transition-state theory on optB88-vdW//r2SCAN+rVV10 (no better than guessing on published processes) gives the initial uptake of tricarbonyl(trimethylenemethane)ruthenium after the inhibitor butylphosphonic acid (100 Pa; a layer with a one-molecule gap in each cell wherever it stays) on pristine Ru(0001) compared to a-SiO2 with a surface OH density of 4.1 per nm² (gas-phase precursor at a pressure of 10 Pa) (remark: r2SCAN+rVV10 missed its lab check on sticking probabilities; first steps on ideal surfaces, not a film's selectivity; one patch of a glass that a learned potential made; the reference surface relaxed to a lower form; the slab has a lower form; this approach missed its lab check on selectivity; uptake on Ru(0001) is rough; uptake on SiO2 may be too high) a log10 of the uptake rate on Ru(0001) over that on SiO2 (150 °C) of -10.8 and a log10 of the uptake rate on Ru(0001) over that on SiO2 (250 °C) of -8.6. PBEsol gives the band of the antisymmetric Si-Cl stretch of Cl bonded to Si (one mode per cell) at the reacting site after the step SiH2Cl2(g) → SiHCl2* + H* (at two bonded surface atoms (bare Ge and bare Ge)) on otherwise H-covered Ge(110) (1.4 nm² cell) (remark: the product may have lower forms) a harmonic wavenumber of 546 cm-1. PBE0-D3(BJ) gives gaseous MoO2(acac)2 (acac: acetylacetonate) a dipole moment of 6.83 D, a HOMO energy of -7.16 eV, a computed HOMO-LUMO gap of 5.05 eV, a zero-point energy of 611.3 kJ/mol and a standard entropy at 298 K of 600 J/(mol K). r2SCAN gives a defect pair of a silicon vacancy and carbon on the silicon site in zinc-blende Si0.5Ge0.5 (ordered compound, not a random alloy, M_tot(q = +1) = 1 μB, M_tot(q = 0) = 0 μB) (remark: the same atoms are lower as another defect; the spin is unsure; may be a broken-symmetry spin state; one charge would lose its carrier to a band) a mass-weighted displacement ΔQ between the charge states (+1/0) of 3.51 amu^½ Å and a largest displacement of an atom between the charge states (+1/0) of 0.22 Å. r2SCAN+rVV10//rev-vdW-DF2 gives C2 on the (111) surface of iridium (remark: the same calculation in rev-vdW-DF2 missed its lab check) a formation energy (against CH4(g) and H2(g)) of 3.87 eV. r2SCAN ΔSCF on r2SCAN+rVV10 geometries gives an F atom (in F3Si; bonded to Si; one of 2 alike) of reacted SiF4 (split into F3Si (on O and Zr) and F (on Zr)) on bare monoclinic ZrO2(-111) (coverage 0.75 per nm²) (remark: not checked against measurements; other products may be lower) a core-level F 1s binding-energy shift (relative to F bonded to Si in gaseous SiF4) of -2.01 eV, an initial-state part of the F 1s shift (relative to F bonded to Si in gaseous SiF4) of -0.63 eV and a final-state (screening) part of the F 1s shift (relative to F bonded to Si in gaseous SiF4) of -1.38 eV. ωB97X-D3(BJ) predicts that gaseous GaCl2(OPh) (name: dichloro(phenoxo)gallium) has a Ga-Cl distance (center to ligand) of 2.105 Å, a Ga-O distance of 1.770 Å, a Cl-Ga-Cl angle of 121 degrees, a smallest Cl-Ga-O angle of 117 degrees and a largest Cl-Ga-O angle of 122 degrees. ωB97M-V//ωB97X-D3(BJ) predicts that YCl2(C2H4)⁻ formation by electron attachment to gas-phase YCl3(C2H4) with loss of a neutral chlorine atom (remark: not checked against measurements) has a thermochemical threshold energy at 0 K of 3.02 eV.